First-principles data

Within DFT-r2SCAN, ThGa2 in P6/mmm is found to have a lightness (L*) of 78, a CIE 1976 a* coordinate of 3, a CIELAB yellow-blue coordinate b* of 3 and a C* value in CIELAB color space of 4.

Cu2 Ir1 Ni2 Zn2 in C2/m, No. 12 was studied in DFT-r2SCAN, where its lightness (L*) equals 83, its CIE 1976 a* coordinate equals 1, its CIELAB yellow-blue coordinate b* equals 2 and its C* value in CIELAB color space equals 2.

Within DFT-r2SCAN, Hf1 Rh1 Si2 in Pnma, No. 62 is found to have a lightness (L*) of 77, a CIE 1976 a* coordinate of -1, a CIELAB yellow-blue coordinate b* of -2 and a C* value in CIELAB color space of 2.

Cu1 Ga1 Ir1 Ti1 in F$\bar{4}$3m, No. 216 was studied in DFT-r2SCAN, where its lightness (L*) equals 77, its CIE 1976 a* coordinate equals 2, its CIELAB yellow-blue coordinate b* equals 6 and its C* value in CIELAB color space equals 6.